[rev-vdW-DF2] surface reaction CHCHC* → CHC* + CH* on tetragonal MoSi₂(110) (Mo/Si termination): C-C distance in the transition state (breaking bond) = 1.97 Å, magnitude of the transition state's imaginary frequency (rigid slab) = 500 cm-1, net Bader charge on the adsorbate in the transition state = -2.79 e, zero-point correction to the forward barrier = -0.12 eV
[LC-ωPBE-D3(BJ)/SMD//B3LYP-D4] cleavage of the Si–O bond in Si(OH)₃-OH by aqueous HF₂⁻, 2 additional explicit H₂O, etchant at 1 mol L⁻¹, associative reaction path (remark: this method missed its lab check; the change with temperature is unreliable): log10 of the Eyring rate per bond in s⁻¹ (80 °C, 1 mol/L of etchant) = 4.2
[LAK on r2SCAN geometries] amorphous oxide of Ga and Zn in the atomic ratio 1:5, O atom (bonded to 4 Zn at 1.97 to 1.98 Å), pristine structure from quench run 7 (remark: such values missed their lab check; a learned potential made the glass): quadrupole coupling C_Q of ¹⁷O = -1.70 MHz
[LAK on r2SCAN geometries] amorphous oxide of In and Ga in the atomic ratio 3:1, In atom (bonded to 5 O at 2.01 to 2.24 Å), pristine structure from quench run 7 (remark: such values missed their lab check, which had only other elements; a learned potential made the glass; the sign means little, as η is near 1): quadrupole coupling C_Q of ¹¹⁵In = 262 MHz